Computed values

SrZn$_{3}$ (space group Pmmn, No. 59)
functional: r2SCAN
bare intraband plasma frequency ħω_p: 5.41 eV
minimum principal-axis bare plasma energy ħω_p,min: 2.61 eV
lowest plasmon energy: 10.19 eV
negative of the ratio of the real to the imaginary part of the permittivity at 633 nm: 0.82
solar-weighted absorptance of an optically thick sample: 31 %
visible light transmittance of a 10 nm film: 38 %